{"formula": "Ba2ScBiO6", "sg": "R-3", "case": "Cl substituting for O, 1 in 18", "xc": "DFT-PBEsol", "theoretical highest occupied to lowest unoccupied eigenvalue gap [eV]": 0.000}
{"formula": "Hg3SeTe2", "sg": "P3m1", "case": "neutral Te vacancy (site 1 of 4), 36-atom cell", "xc": "M06-SX", "theoretical highest occupied to lowest unoccupied eigenvalue gap [eV]": 0.062}
{"formula": "AgAlTe2", "sg": "I-42d", "case": "Ru substituting for Ag, 25% Ru", "xc": "DFT-HSE06", "theoretical highest occupied to lowest unoccupied eigenvalue gap [eV]": 0.000}
{"formula": "Ga6NP3As2", "sg": "P1", "case": "S on the P site (site 1 of 3), on 1 of 6 sublattice sites", "xc": "DFT-HSE06", "theoretical highest occupied to lowest unoccupied eigenvalue gap [eV]": 0.000}
{"formula": "BaSi2", "sg": "P4_332", "case": "neutral Ba interstitial, calculated in a cell of 24 atoms", "xc": "SG4", "theoretical highest occupied to lowest unoccupied eigenvalue gap [eV]": 0.000}
{"formula": "CdScCsBr6", "sg": "P312", "case": "Se on the Br site, on 1 of 18 sublattice sites", "xc": "HISS", "theoretical highest occupied to lowest unoccupied eigenvalue gap [eV]": 2.313, "net spin magnetisation per cell [Bohr magnetons]": 1, "highest spin moment of any atom [Bohr magnetons]": 0.670}
{"formula": "In4NAs3", "sg": "P21", "case": "Al substituting for In (site 2 of 4), 1 in 16", "xc": "r²SCAN+SOC", "theoretical highest occupied to lowest unoccupied eigenvalue gap [eV]": 0.000}
{"formula": "ordered Si0.5Ge0.5", "sg": "R3m", "case": "neutral Si vacancy (site 5 of 8), calculated in a cell of 48 atoms", "xc": "DFT-HSE06", "theoretical highest occupied to lowest unoccupied eigenvalue gap [eV]": 0.000}
{"formula": "TaAt4", "sg": "C2/m", "xc": "rev-vdW-DF2", "theoretical highest occupied to lowest unoccupied eigenvalue gap [eV]": 0.182}
{"formula": "2H-MoSe2", "case": "Sn on the Mo site, on 1 of 8 sublattice sites", "xc": "DD-r²SCANH", "remark": "doubtful", "theoretical highest occupied to lowest unoccupied eigenvalue gap [eV]": 0.128}
{"formula": "Al5PSb4", "sg": "I-4", "case": "neutral Sb vacancy, 40-atom cell", "xc": "DFT (LDA)", "remark": "doubtful: a missing or small moment may come from starting with too little spin, or none", "theoretical highest occupied to lowest unoccupied eigenvalue gap [eV]": 0.000}
{"formula": "ordered GaAs0.75Sb0.25", "sg": "P1", "case": "Sn on the Ga site (site 8 of 8), on 1 of 16 sublattice sites", "xc": "DFT-HSE06", "theoretical highest occupied to lowest unoccupied eigenvalue gap [eV]": 0.000}
{"formula": "SnGe7Se7Te", "sg": "Pmm2", "case": "neutral Se vacancy (site 3 of 5), calculated in a cell of 32 atoms", "xc": "revTPSS", "theoretical highest occupied to lowest unoccupied eigenvalue gap [eV]": 0.000}
{"formula": "Sn3HfS2Se6", "sg": "Pm", "xc": "DFT-r2SCAN", "theoretical highest occupied to lowest unoccupied eigenvalue gap [eV]": 0.018}
{"formula": "Al3In4As4Sb3", "sg": "Cm", "case": "neutral Al antisite on the As site (site 2 of 4), calculated in a cell of 42 atoms", "xc": "rMS-RPBEl", "remark": "doubtful: the moment doesn't fit the electron count, so bands are partly filled on this k-mesh", "theoretical highest occupied to lowest unoccupied eigenvalue gap [eV]": 0.000}
{"formula": "VMo3S6Se2", "sg": "P-6m2", "case": "Bi on the Mo site (site 2 of 2), on 1 of 9 sublattice sites", "xc": "DFT-HSE06", "remark": "doubtful: the moment doesn't fit the electron count, so bands are partly filled on this k-mesh", "theoretical highest occupied to lowest unoccupied eigenvalue gap [eV]": 0.000, "net spin magnetisation per cell [Bohr magnetons]": 3.556, "highest spin moment of any atom [Bohr magnetons]": 1.225}
{"formula": "Zn2Si2As3Sb", "sg": "C2", "case": "Ge on the Sb site, on 1 of 4 sublattice sites", "xc": "DSH", "theoretical highest occupied to lowest unoccupied eigenvalue gap [eV]": 0.000}
{"formula": "chalcopyrite SnZnAs2", "case": "Ta on the Zn site, 25% Ta substitution", "xc": "DFT-PBEsol", "theoretical highest occupied to lowest unoccupied eigenvalue gap [eV]": 0.000}
{"formula": "Al6N3P2As", "sg": "Pm", "xc": "DFT-r2SCAN", "theoretical highest occupied to lowest unoccupied eigenvalue gap [eV]": 0.093}
{"formula": "monoclinic Sr2SiO4", "case": "Ag on the Sr site (8-fold site), on 1 of 8 sublattice sites", "xc": "revM06", "theoretical highest occupied to lowest unoccupied eigenvalue gap [eV]": 3.764, "net spin magnetisation per cell [Bohr magnetons]": 1, "highest spin moment of any atom [Bohr magnetons]": 0.512}
{"formula": "2H-WSe2", "sg": "P63/mmc", "case": "Te substituting for W, 1 in 8", "xc": "r²SCAN+D3(BJ)", "theoretical highest occupied to lowest unoccupied eigenvalue gap [eV]": 0.055}
{"formula": "Al3LuC3", "sg": "P6_3/mmc", "case": "neutral Al vacancy (3-fold site), calculated in a cell of 56 atoms", "xc": "optB88-vdW", "remark": "doubtful: the moment doesn't fit the electron count, so bands are partly filled on this k-mesh", "theoretical highest occupied to lowest unoccupied eigenvalue gap [eV]": 0.000}
{"formula": "V2HfO6", "sg": "C2/m", "case": "Sb on the vanadium site, on 1 of 6 sublattice sites", "xc": "TPSSh", "theoretical highest occupied to lowest unoccupied eigenvalue gap [eV]": 1.159, "net spin magnetisation per cell [Bohr magnetons]": 4, "highest spin moment of any atom [Bohr magnetons]": 0.971}
{"formula": "Sb4Te3", "sg": "R-3m", "case": "P substituting for Te (3-fold site), 1 in 12", "xc": "DFT-HSE06", "theoretical highest occupied to lowest unoccupied eigenvalue gap [eV]": 0.000}
{"formula": "Ge3SSeTe", "sg": "Cm", "case": "neutral Ge interstitial, calculated in a cell of 24 atoms", "xc": "DFT-PBEsol", "theoretical highest occupied to lowest unoccupied eigenvalue gap [eV]": 0.000}
{"formula": "ordered InAs0.5Sb0.5", "sg": "Pm", "xc": "B1WC", "theoretical highest occupied to lowest unoccupied eigenvalue gap [eV]": 0.046}
{"formula": "reidite (ZrSiO4)", "case": "Fe on the Si site, on 1 of 8 sublattice sites", "xc": "DD-RSH-CAM", "theoretical highest occupied to lowest unoccupied eigenvalue gap [eV]": 2.315, "net spin magnetisation per cell [Bohr magnetons]": 4, "highest spin moment of any atom [Bohr magnetons]": 3.828}
{"formula": "413 MAX phase AlTi4N3", "case": "Pd on the Al site, 25% Pd substitution", "xc": "DFT-HSE06", "theoretical highest occupied to lowest unoccupied eigenvalue gap [eV]": 0.000}
{"formula": "Mo2SSe2Te", "sg": "P-6m2", "case": "neutral Mo antisite on the Se site (site 1 of 2), calculated in a cell of 36 atoms", "xc": "HISS", "remark": "doubtful: the run may have ended in a false, metastable or unconverged electronic or spin state", "theoretical highest occupied to lowest unoccupied eigenvalue gap [eV]": 0.000, "net spin magnetisation per cell [Bohr magnetons]": 0.500, "highest spin moment of any atom [Bohr magnetons]": 0.261}
{"formula": "Hg2Zn2Se3Te", "sg": "P-4m2", "case": "Al substituting for Zn, 1 in 8", "xc": "DFT-r2SCAN", "theoretical highest occupied to lowest unoccupied eigenvalue gap [eV]": 0.000}
{"formula": "Al2MgBa2As4", "sg": "P-1", "case": "Ag on the Mg site, on 1 of 4 sublattice sites", "xc": "PBEsol+D3(BJ)", "theoretical highest occupied to lowest unoccupied eigenvalue gap [eV]": 0.000}
{"formula": "Ga3In9SbSe11", "sg": "P-62m", "case": "intermediate pair", "xc": "DFT (LDA)", "theoretical highest occupied to lowest unoccupied eigenvalue gap [eV]": 0.059}